DFT results

| Formula | Symmetry | Method | Energy of formation [eV/atom] | experiment |
|---|---|---|---|---|
| Be3WN4 | I-42m | HSE06 | -0.83 | - |
| costibite CoSbS | Pmn2₁ | r2SCAN | -0.36 | - |
| ZrIn₂SiTe | P4/nmm | r2SCAN+rVV10 | -0.52 | - |
| Ag3HfF7 | Cm | r2SCAN+rVV10 | -2.51 | - |
| SiC | P42/mnm | r2SCAN | -0.21 | SiC (phase not stated): formation enthalpy -65.3 kJ/mol (298 K) |
| Cs₂Li₂SiO₄ | P1̄ | r2SCAN | -2.37 | - |
| delafossite YCuO₂ | R3̄m | r2SCAN+U | -2.67 | - |
| Ni₇Pt₄Te | I4/mmm | r2SCAN | -0.10 | - |
| MoGaAl | Cmcm | r2SCAN | -0.25 | - |
| Na2Si3O7 | Aem2 | r2SCAN | -2.79 | - |
| Zn₇TlInGe₇As₁₆ | P1 | HSE06 | -0.20 | - |
| Li₁₀Zn₂₁Ga₆TeO₃₈ | P3 | r2SCAN | -1.82 | - |
| BaIrGe₃ | P4/nmm | r2SCAN | -0.45 | - |
| NaHfTi₂N₄ | R3̄m | r2SCAN | -1.58 | - |
| Pb₃HgRu₄O₁₄ | R3̄m | r2SCAN | -1.14 | - |
| La₃₂CTe₂₃ | I4̄ | r2SCAN | -1.46 | - |